First-principles data

hexagonal KZrPBr2 (P-6m2) / DFT (PBEsol) / ρ_calc: 3.458 g/cc / average nearest-neighbor distance ⟨d_NN⟩: 2.727 Å / unit-cell edge length a: 4.376 Å / c-axis length: 9.297 Å / mean bond length between the Zr site and its 5 nearest neighbours: 2.593 Å
BAl3AsSb3 (R3m) / DFT (PBE) / ρ_calc: 4.314 g/cc / average nearest-neighbor distance ⟨d_NN⟩: 2.476 Å / unit-cell edge length a: 4.147 Å / c-axis length: 41.24 Å / mean bond length between the B site and its 4 nearest neighbours: 2.446 Å
rhombohedral Y3AlO6 (R3) / DFT (PBE) / ρ_calc: 5.032 g/cc / average nearest-neighbor distance ⟨d_NN⟩: 2.054 Å / unit-cell edge length a: 5.560 Å / c-axis length: 14.41 Å / mean bond length between the Al site and its 6 nearest neighbours: 1.988 Å
Mg3CdF8 (Amm2) / DFT (PBEsol) / ρ_calc: 3.889 g/cc / average nearest-neighbor distance ⟨d_NN⟩: 2.003 Å / unit-cell edge length a: 6.736 Å / lattice constant b: 13.43 Å / c-axis length: 6.368 Å
tetragonal MnFe2Pt9 (P4/mmm) / DFT (PBE) / ρ_calc: 17.70 g/cc / average nearest-neighbor distance ⟨d_NN⟩: 2.756 Å / unit-cell edge length a: 3.916 Å / c-axis length: 11.76 Å / mean bond length between the Pt site and its 12 nearest neighbours: 2.770 Å
Y3SiF5 (P-62m) / DFT (PBEsol) / ρ_calc: 4.197 g/cc / average nearest-neighbor distance ⟨d_NN⟩: 2.288 Å / unit-cell edge length a: 6.849 Å / c-axis length: 3.796 Å / mean bond length between the Si site and its 6 nearest neighbours: 2.932 Å
hexagonal TaAl (P-6m2) / DFT (PBE) / ρ_calc: 9.986 g/cc / average nearest-neighbor distance ⟨d_NN⟩: 2.869 Å / unit-cell edge length a: 2.937 Å / c-axis length: 4.628 Å / mean bond length between the Ta site and its 12 nearest neighbours: 2.903 Å
orthorhombic ordered Ge0.5Sn0.5S0.5Te0.25Se0.25 (Pmm2) / DFT (PBE) / ρ_calc: 5.227 g/cc / average nearest-neighbor distance ⟨d_NN⟩: 2.728 Å / unit-cell edge length a: 4.076 Å / lattice constant b: 5.956 Å / c-axis length: 17.10 Å / mean bond length between the Ge site and its 6 nearest neighbours: 2.970 Å
orthorhombic SnGeSiCO8 (Imm2) / DFT (PBEsol) / ρ_calc: 4.224 g/cc / average nearest-neighbor distance ⟨d_NN⟩: 1.578 Å / unit-cell edge length a: 5.968 Å / lattice constant b: 6.736 Å / c-axis length: 7.030 Å / mean bond length between the C site and its 6 nearest neighbours: 2.251 Å
AlN (aluminum nitride) / rVV10 / ρ_calc: 3.172 g/cc / average nearest-neighbor distance ⟨d_NN⟩: 1.907 Å / unit-cell edge length a: 3.136 Å / c-axis length: 5.040 Å / smallest separation between any aluminum atom and another atom: 1.907 Å; vs lab value: density = 3.23 g/cm³ (typical polycrystalline ceramic), a = 3.112, c = 4.982 Å (wurtzite)
hexagonal YMg3Si2 (P6/mmm) / DFT (PBEsol) / ρ_calc: 2.983 g/cc / average nearest-neighbor distance ⟨d_NN⟩: 2.803 Å / unit-cell edge length a: 5.724 Å / c-axis length: 4.277 Å / mean bond length between the Mg site and its 8 nearest neighbours: 2.782 Å
cubic ScHfFe4 (F-43m), +3% biaxial strain in the (110) plane / DFT (PBEsol) / ρ_calc: 8.886 g/cc / average nearest-neighbor distance ⟨d_NN⟩: 2.547 Å / shortest Sc–neighbor distance in the first coordination shell: 2.814 Å / maximum first-shell Sc–neighbour separation r_max: 3.038 Å / strain component in the direction normal to (110): -2.349 %
orthorhombic ordered Sn0.25Ge0.75Te (Cmmm) / DFT (PBE) / ρ_calc: 6.159 g/cc / average nearest-neighbor distance ⟨d_NN⟩: 3.020 Å / unit-cell edge length a: 8.651 Å / lattice constant b: 12.23 Å / c-axis length: 4.318 Å / mean bond length between the Te site and its 6 nearest neighbours: 3.057 Å
monoclinic CdPbO2 (P21/m) / PBE+D3(BJ) / ρ_calc: 7.651 g/cc / average nearest-neighbor distance ⟨d_NN⟩: 2.229 Å / unit-cell edge length a: 5.353 Å / lattice constant b: 4.007 Å / c-axis length: 7.158 Å / β angle of the conventional unit cell: 96.25 degrees
cubic TaW (Pm-3m) / DFT (PBE) / ρ_calc: 17.76 g/cc / average nearest-neighbor distance ⟨d_NN⟩: 2.809 Å / unit-cell edge length a: 3.243 Å / mean bond length between the Ta site and its 8 nearest neighbours: 2.809 Å
Pb2Pd3As (R-3m) / DFT (PBE) / ρ_calc: 11.22 g/cc / average nearest-neighbor distance ⟨d_NN⟩: 2.737 Å / unit-cell edge length a: 5.886 Å / c-axis length: 11.96 Å / mean bond length between the As site and its 6 nearest neighbours: 2.620 Å